DFT results

We ran HSE06 hybrid DFT on Mn2CoSn in F-43m ((111) plane strained biaxially by +2%) and found that its theoretical electronic band gap is 0.00 eV.